Computed values

With LAK on r²SCAN geometries, we obtain for an O atom (bonded to 2 In and 1 Ga; 3.94 Å from the defect) at an O vacancy (charge 0; the missing O was bonded to 3 In; nearest metals In at 1.9 Å, In at 2.0 Å, In at 3.0 Å, Zn at 3.3 Å and In at 3.6 Å) in amorphous InGaZnO4 with a low mass density of 4.75 g cm⁻³ (remark: such values missed their lab check; a learned potential made the glass) a quadrupole coupling C_Q of ¹⁷O of 3.94 MHz.
With rev-vdW-DF2//r²SCAN+rVV10, we obtain for the etch step (*O)2SiF(OH) + HF(g) + H2O(g) → (*O)SiF2(OH) + *OH + H2O(g) (HF breaking the Si-O back bond, with H2O as the proton's relay) on amorphous SiO2 with an OH coverage of 4.1 nm⁻² (initial bond lengths at one Si site: Si–F 1.59 Å, Si–O 1.59, 1.61, 1.63 Å, cell area 1.45 nm²) (remark: not checked against measurements; a better way to the gas may need less; one patch of a glass that a learned potential made; one site of one small amorphous model; the reference surface relaxed to a lower form; the surface is metastable, as it has a lower form) a desorption energy of the gaseous product of 0.66 eV.
With transition-state theory on rev-vdW-DF2//r²SCAN+rVV10, we obtain for the reaction [CH3O3S]* + Ru(EtCp)2 → EtCp* + [CH3O3S]Ru(EtCp)* (Ru(EtCp)2 = bis(ethylcyclopentadienyl)ruthenium) at a full inhibitor layer of methanesulfonic acid (bound by MeSO3H → CH3SO3* + ½ H2; 5.7 per nm²), less one molecule per cell, on clean Ru(0001) (1.57 nm² surface unit cell, gas-phase pressure of 10 Pa) (remark: not checked against measurements; from a constrained structure, not a true saddle; the final products' energy is unknown; with estimated vibrations) a log10 of the net rate per site in s⁻¹, ignoring competing reactions (150 °C) of -79.6, a log10 of the net rate per site in s⁻¹, ignoring competing reactions (250 °C) of -64.7 and a log10 of the net rate per site in s⁻¹, ignoring competing reactions (350 °C) of -54.5.
Calculations on a gain peak (mostly the antisymmetric Si-H stretch of SiH3 bonded to Ge) in the infrared difference spectrum (after less before, reacting groups only, field normal to the surface, 20 cm-1 line width) of the step SiH3Cl(g) → SiH3* + Cl* (at neighbouring atoms of two dimers in one row (bare Ge and bare Ge)) on Si(001)-(2×1) surface terminated with hydrogen except at the reaction site (2.4 nm² surface cell) with r²SCAN+rVV10 (remark: the product may have lower forms) yield a harmonic wavenumber of 2236 cm-1.